We ran PBE on the (11-20) surface of hcp Ru [P6_3/mmc, No. 194] (5.4-Å-thick slab) and found that its mean distance to the closest neighbouring atom is 2.540 Å, its vertical distance between the film's topmost and bottommost nuclei is 3.820 Å and its minimum distance between any two atoms is 2.520 Å.

When the (1 1 0) surface of Heusler Cu2InLa (7.2-Å-thick slab) is calculated with PBEsol, the mean distance to the closest neighbouring atom is 2.776 Å, the vertical distance between the film's topmost and bottommost nuclei is 4.973 Å and the minimum distance between any two atoms is 2.712 Å.